DFT results

We ran scalar-relativistic PBE0 on an isolated system of one neutral arsenic atom and one neutral indium atom (lowest electronic state found, relative to the separated-atom limit) (remark: not checked against measurements) and found that its interaction energy at a separation of 0.3 Å is 9802.0 eV, its interaction energy at a separation of 0.35 Å is 6599.9 eV, its interaction energy at a separation of 0.4 Å is 4664.9 eV, its interaction energy at a separation of 0.45 Å is 3305.0 eV, its interaction energy at a separation of 0.5 Å is 2358.1 eV and its interaction energy at a separation of 0.6 Å is 1301.7 eV.
When a vacant Si site in beta-Si3N4 (charge -1, spin 1/2, about C1 symmetry, nucleus: N with 2 Si at 1.69 Å, with the most spin) is calculated with HSE, the PAW-sphere p spin population of the atom is 0.510 electrons.